Calculated properties

Within r²SCAN, AuAsO4 in C2/c is found to have a mean clamped-ion dielectric constant of 3.972 and a polarization-averaged long-wavelength refractive index of 1.993.
BeMgGe2As4 in I-4 was studied in GGA-PBEsol (remark: doubtful), where its mean clamped-ion dielectric constant equals 13.51 and its polarization-averaged long-wavelength refractive index equals 3.676.
indium gallium aluminum nitride (In2Ga2AlN5) in Imm2 was studied in GGA-PBEsol (remark: doubtful), where its mean clamped-ion dielectric constant equals 6.940, its lattice thermal conductivity (κxx + κyy + κzz)/3 at room temperature equals 45.13 W m-1 K-1, its mean phonon thermal conductivity κph at room temperature, excluding phonon-isotope scattering equals 46.34 W m-1 K-1 and its polarization-averaged long-wavelength refractive index equals 2.634.
Within GGA-PBEsol, Hf4N4SO in Cmmm is found to have a mean clamped-ion dielectric constant of 6.079 and a polarization-averaged long-wavelength refractive index of 2.466.